First-principles data

compound; space group; case; method; remark; result
Cu2MgSiSe4; Pmn21; -; r2SCAN+rVV10; -; "electrons' distance to the next band at their edge 0.65 eV; holes' least distance to the next band, among the states near their edge 0.12 eV; hole mass in the lightest direction 0.40 mₑ; hole mass in the heaviest direction 2.76 mₑ; distance from the holes' edge to the other spin's 0.00 eV; holes' distance to the next band at their edge 0.20 eV"
Zr3O; P6322; -; r2SCAN meta-GGA; -; "shear modulus 62 GPa; Young's modulus 162 GPa"
Pt2Al; Pmma; -; r2SCAN meta-GGA; -; "shear modulus 95 GPa; Young's modulus 249 GPa"
Ba2ZnGa; P21/m; interstitial Br; r2SCAN meta-GGA; -; "binding energy of one added Br atom 2.13 eV; volume that one added Br atom takes up 34.2 Å³; change of the cell's net moment with one Br atom added -1.64 μB"
O5 Te1 Zn2; C2/c, monoclinic; -; HSE06+D3; -; "calculated least direct gap 3.53 eV; calculated band gap with spin-orbit coupling 3.38 eV; density 6.42 g/cm³; energy above competing phases 14 meV/atom"
B1 Mn1 Pt3(111); Pm-3m, cubic; -; r2SCAN meta-GGA; perhaps lowered by a distortion; surface energy 0.84 J/m²
monoclinic Y2MoO6; -; -; r2SCAN meta-GGA; -; "elongation of the equilibrium shape 1.16; flatness of the equilibrium shape 1.07; share of the equilibrium shape on its main form of face 30 %; mean surface energy of the equilibrium shape 0.97 J/m²; formation energy of a 5 nm particle -3.109 eV per atom; sphericity of the equilibrium shape 0.92"
antiperovskite Ca3BiN; -; -; r2SCAN+rVV10; -; "shear modulus 53 GPa; Young's modulus 124 GPa"
Pd2HfGa; P63/mmc; (11-20) surface; r2SCAN meta-GGA; -; surface energy 1.80 J/m²
Pb1 S3(001); P21/m, monoclinic; -; r2SCAN+rVV10; from the mean of two faces 0.6 eV apart; "semilocal electron affinity 4.39 eV; semilocal ionisation energy 4.62 eV"
Nd3 Pt2; R-3, rhombohedral; -; r2SCAN+rVV10; 4f moments left out; magnetic moment 0.00 μB per atom
hexagonal ZnTiO3; -; point defect Li_i; the study of a defect (r2SCAN, against HSE06's band edges); -; "defect's formation energy in mid-gap, under the growth that favours it 0.15 eV; mid-gap cost of interstitial Li from its element -1.92 eV"
Ge2 Se6 Si1(103); I-42d, tetragonal; -; r2SCAN+rVV10; -; surface energy 0.62 J/m²
Lu2 Mo3 O12(110); C2/c, monoclinic; -; r2SCAN meta-GGA; -; surface energy 0.50 J/m²
La2 Sn1 Te1(001); C2/c, monoclinic; -; r2SCAN meta-GGA; -; adsorption energy of whole H2 in r2SCAN -0.16 eV
La2TlIn; P4/mmm; -; r2SCAN meta-GGA; -; bulk modulus 52 GPa